Calculated properties

Formula	Case	Theory	Remark	Result
CH3NC(CH2)N(ads) → CH3NC(CH)N(ads) + H(ads) on Al/Cu-terminated θ-CuAl2(101)	-	rev-vdW-DF2	not checked against measurements	reaction energy (each species adsorbed separately) -0.11 eV
amorphous ternary oxide containing gallium and zinc in a mole ratio of 1 to 5	Ga atom (neighbours O at 1.78, 1.80 and 1.81 Å; nearest metal Zn at 2.87 Å; 1.88 Å from the defect) at an O vacancy (charge +2; the missing O was bonded to 2 Ga and 1 Zn; nearest metals Ga at 1.9 Å, Zn at 2.2 Å, Zn at 3.3 Å, Zn at 3.5 Å and Zn at 3.5 Å)	LAK ΔSCF on r²SCAN geometries	not checked against measurements; a learned potential made the glass; includes a lasting rearrangement of the glass; without the cell's charged background, about 0.2 eV higher per unit of positive charge	core-level Ga 2p binding-energy shift (relative to its element's mean in the defect-free film) 0.71 eV
alpha-Ge	vacancy adjacent to substitutional carbon, measured cell parameters, net charge -1, electron spin 1/2, defect symmetry close to Cs	HSE06	sensitive to the k-mesh	net spin on all the C atoms 0.62 electrons; net spin on all the Ge atoms 0.38 electrons
O-vacancy defect near the SiO2/Si(001) interface, structure 3	2.0 Å into the amorphous SiO2 from interface 1, total charge +1, reaction: among the atoms of Si-H-Si, a step that breaks Si-H and forms Si-Si and O-H	HSE06	one path at one site in one model; a more direct path may be much lower; the products have a lower arrangement; not checked against measurements	reverse barrier 1.78 eV
initially bare anatase TiO2(001), after replacing 3.1 O per nm² by S	1.28 nm² cell	r²SCAN+rVV10	from a provisional projection; the starting surface has a lower form	mean S-Ti ICOHP (added S bonded to 2 Ti) -4.08 eV; mean S-Ti bond order ICOBI (added S bonded to 2 Ti) 0.97
baddeleyite-type HfO2	nitrogen in an interstitial position adjacent to tin substituting for hafnium, charge 0, spin 1/2, about C1 symmetry, nucleus: N with 1 O at 1.32 Å, 1 Sn at 2.09 Å and 2 Hf at 2.25 to 2.41 Å, part of the defect and with the most spin	r²SCAN on HSE06 geometries	the sign means little, as η is near 1	quadrupole coupling eQVzz/h of ¹⁴N 4.05 MHz
wurtzite AlN with Li on 12.5% of the cation sites and P on 12.5% of the cation sites	stress-free, one quasi-random Al36Li6P6N48 cell, uniform polarization reversal through the layered hexagonal structure	r²SCAN+rVV10	-	mean travel of the anions relative to the cations 1.129 Å; effective charge of an anion over its travel -2.96 e
reaction Ir(MeCp)(cod)* → Ir(cyclo[C(CH2)CHCHCHCH])(cod)* + H* on Ir(111) precovered with 5.6 CO per nm²	1.61 nm² cell, cod: 1,5-cyclooctadiene	rev-vdW-DF2	-	C-H distance in the transition state (breaking bond) 1.47 Å; magnitude of the transition state's imaginary frequency (rigid slab) 848 cm-1; net Bader charge on the adsorbate in the transition state 0.48 e; zero-point correction to the forward barrier -0.15 eV
F-bearing amorphous SiO2, rearranged	one impact of a neutral 5 eV F atom, normal incidence, impact line 0.56 Å from a F atom 1.4 Å below the top and 0.92 Å from a Si atom 2.3 Å below the top, slab at 0 K, at peak force on the projectile	r²SCAN	not checked against measurements; one trajectory, not a mean; a learned potential made the glass	potential energy (relative to the slab at rest and the projectile far away) 2.27 eV
Mo(110) surface with a 1/2 ML (2×1) oxygen overlayer in threefold sites	surface Mo atom (bonded to 2 O and 10 Mo, and to O of the adsorbate; 1.1 Å below the adsorbate-free surface's top heavy atom) beside reacted dicobalt hexacarbonyl tert-butylacetylene (rearranged), surface coverage 0.55 nm⁻²	r²SCAN+rVV10	other products may be lower	shortest bond length Mo-O 2.04 Å; longest bond length Mo-O 2.08 Å; shortest bond length Mo-Mo 2.62 Å; longest bond length Mo-Mo 3.19 Å; bond length Mo-O (to the adsorbate) 2.25 Å
atomic H adsorbed on Ru(10-15) precovered with 8.9 NH per nm²	1.35 nm² cell	r²SCAN+rVV10//rev-vdW-DF2	the same calculation in rev-vdW-DF2 missed its lab check on clean surfaces	formation energy (against H2(g)) -0.58 eV; change in adsorption energy from the clean surface (positive if weaker) 0.17 eV
2H-AlN	hydrogen in an interstitial position adjacent to calcium substituting for aluminum, charge +1, spin 1/2, about C1 symmetry, nucleus: N with 4 Al at 1.86 to 1.90 Å, 2.8 Å from the atom with the most spin	HSE06	-	principal ¹⁴N hyperfine value (smallest in size) 0.73 MHz; principal ¹⁴N hyperfine value (middle in size) 0.74 MHz; principal ¹⁴N hyperfine value (largest in size) 10.8 MHz; core-polarization part of the isotropic ¹⁴N hyperfine coupling -3.18 MHz
near-interface Si DB (three Si back bonds) with extra O in Al2O3/Si(001)	interface 1 (Al2O3 on the upper Si(001) face), 0.9 Å into the Si	r²SCAN	one site in one model; the site was built around H, so may be tight; a lower structure may be missing; the passivant also bonds to other atoms; not checked against measurements	binding energy (positive if bound) relative to a free O atom (charge -1 before and after) 6.67 eV; binding energy (positive if bound) relative to a free O atom (Fermi level at the VBM of Si) 6.29 eV; binding energy (positive if bound) relative to a free O atom (Fermi level at mid-gap of Si) 6.67 eV; binding energy (positive if bound) relative to a free O atom (Fermi level at the CBM of Si) 6.67 eV
bare β-Mo2N(001)	ordered monolayer of the phosphonic acid C18H39O3P (R-PO(OH)2 → RPO3H* + ½ H2, R = octadecyl), 3.69 molecules per nm², 2 per cell	BEEF-vdW on rev-vdW-DF2 geometries	not checked against measurements; r2SCAN+rVV10's magnetism here may be an artefact	work function of the uncoated surface 4.06 eV
hydroxylated α-Al2O3(1-102), with 4.1 terminal OH and 4.1 bridging OH per nm², after adsorbing 1.6 HCl per nm²	1.22 nm² cell	r²SCAN+rVV10	the starting surface has a lower form	mean Bader charge before the modification (surface O bonded to 1 H of the added atoms) -1.40 e; mean Bader charge after the modification (surface O bonded to 1 H of the added atoms) -1.36 e
2×1-reconstructed Si(100) surface with each dimer atom capped by a single hydrogen atom	reaction Si-H* + SiH2Me2 → Si-SiHMe2* + H2 (ligand exchange on a hydrogen-ended surface), lateral cell size 1.18 nm²	r²SCAN+rVV10	not checked against measurements	activation barrier (from the adsorbed state) 2.30 eV; transition-state energy (relative to the separated reactants) 2.03 eV; reverse barrier (from the adsorbed products) 2.29 eV; overall barrier (largest rise from any state to a later one, desorption included) 2.30 eV